[r²SCAN on HSE06 geometries] monoclinic HfO2 [P21/c], Sn on Hf's site next to Ti on Hf's site, charge -1, spin 1/2, about C1 symmetry, nucleus: Ti with 7 O at 2.02 to 2.28 Å, part of the defect and with the most spin (remark: not checked against measurements): C_Q(⁴⁷Ti) = -57.5 MHz